DFT results

silanol-terminated SiO2 (α-cristobalite, (101) face) with 4.9 single ≡Si–OH sites per nm², C atom (in a molecule with no bond to the surface; bonded to 3 H and N; one of 6 alike) of intact adsorbed B(NMe2)3, at a coverage of 0.61/nm² by PBEsol ΔSCF on r2SCAN+rVV10 geometries (remark: its lab check passed, but had no case like this) → core-level C 1s binding energy (from the vacuum level of the adsorbate-free surface, calibrated to one measured line) 291.21 eV
F/a-HfO2 at 6.7 F atoms nm⁻², C atom (bonded to 3 H and Al; C-Al 1.94 Å) of intact adsorbed AlMe3, at a coverage of 0.84/nm² by r2SCAN ΔSCF on r2SCAN+rVV10 geometries (remark: its lab check passed, but had no case like this; one small patch, and a learned potential made the glass; the surface is metastable, as it has a lower form) → core-level C 1s binding energy (from the vacuum level of the adsorbate-free surface, calibrated to one measured line) 288.29 eV